- Ti2V2Si2C (Cm): SG4 (remark: doubtful: it includes the strain energy of another functional's geometry) formation energy -0.6 eV per atom
- monoclinic Bi3F16Fe2Sb (Cm): r²SCAN (remark: doubtful) hole mass (harmonic mean over directions) 8.837 m_e
- orthorhombic IrV11(001) (Immm), thickness t = 12.5 Å: r2SCAN+SOC work function 4.8 eV
- NaLiPbGeCl6 (R3): r²SCAN elastic constant C33 13.92 GPa, elastic constant C44 6.07 GPa, highest zone-centre vibration of the computed cell 285.2 cm⁻¹, Poisson's ratio (Hill average) 0.303, longitudinal speed of sound in a polycrystal 2.438 km/s, transverse speed of sound in a polycrystal 1.297 km/s
- tetragonal Ge2La2NSc2(100) (I4/mmm), thickness t = 8.7 Å: r²SCAN surface energy 1.3 J/m²
- LiNbO3-type LiO3Re(11-20), thickness t = 10.1 Å: HSE work function 4.9 eV
- monoclinic CCrMoSi2Y2(010) (Cm), thickness t = 7.4 Å: r2SCAN+rVV10 (remark: doubtful: it includes the strain energy of another functional's geometry) surface energy 2.4 J/m²
- monoclinic K2Li2Te4Zr (C2), Y on the Zr site, 1 in every 4 substituted: vdW-DF2 (remark: doubtful) net spin moment of the cell 0.169 μB, largest spin moment on one atom 0.020 μB
- tetragonal Ge2Ru2Yb(100) (I4/mmm), thickness t = 8.4 Å: r²SCAN surface energy 1.9 J/m²
- Co5InAl4 (P4/mmm): HISS calculated band gap 0.0 eV
- hexagonal As3AuCa2Zn2 (P63/mmc): revPBE0 (remark: doubtful) calculated widest gap near the Fermi level 0.361 eV, calculated gap between filled and empty levels 0.361 eV
- Cs2AgVS4 (Fddd), Sn substituting for V, 1 in 4: HSE calculated widest gap near the Fermi level 2.126 eV, calculated gap between filled and empty levels 0.078 eV, largest spin moment on one atom 0.147 μB
- tetragonal BFeY(100) (P4/nmm), thickness t = 3.5 Å: HSE calculated band gap 0.0 eV
- monoclinic Fe3MnNi2Pt6 (C2/m): r²SCAN (remark: not the ground state) volume 14 Å³ per atom
- orthorhombic Si7Sn3 (Imm2): rev-vdW-DF2 density of states within about 0.4 eV of the Fermi level 0.095 states/eV per atom
- orthorhombic La2P2SSe (Pnma): r²SCAN formation energy -1.8 eV per atom